Simulation summary

crystal; symmetry; theory; remark; energy of mixing from CaTiO3 and SrTiO3 in the I4/mcm structure [meV/atom]
SrCaTi2O6; I-42m, no. 121; PBEsol; doubtful: the cell and its end members may not have kept one structure; 6.340